Computed values

Formula	Symmetry	Theory	Result
CeLiNSe	P4/nmm, no. 129	r2SCAN+D4	density 5.67 g/cm3
CsSnF5	C2/m	DFT (r2SCAN)	calculated band gap 5.59 eV
Sc2Tc3Co	P63/mmc	a learned potential, on a structure that the potential relaxed and DFT didn't	equilibrium volume V$_0$ from ML force field relaxation only (no DFT relaxation) 15.91 Å³ per atom; energy of formation ΔE$_f$ from a machine-learned interatomic potential at the geometry optimized with that potential rather than DFT -0.275 eV/atom; energy relative to competing phases from a machine-learning potential, on a geometry optimized with the potential but not with DFT 15 meV/atom
Ni$_2$PaBaP$_2$	P$\bar{3}$m1, no. 164	DFT (r2SCAN)	signed distance to the hull of all other phases (positive above) 7 meV/atom